crystal	space group	system	method	result
Al3Sc	Pm-3m	free-standing 0.71 nm thick (111) film, 3 atomic layers, with 3.5 F atoms/nm² adsorbed in an ordered layer on the top face	DFT (r2SCAN)	adsorption height of F relative to the highest film atom 1.28 Å; closest contact distance from adsorbed fluorine to any aluminum atom 1.81 Å; closest contact distance from adsorbed fluorine to any scandium atom 2.13 Å
CoSi2	No. 225	freestanding 1.24-nm-thick (100)-oriented thin film, 9 atomic planes, Si termination on each side, ordered F adsorption on the top surface at 7.1 atoms nm⁻²	DFT (r2SCAN)	adsorption height of F relative to the highest film atom 1.55 Å; closest contact distance from adsorbed fluorine to any silicon atom 1.62 Å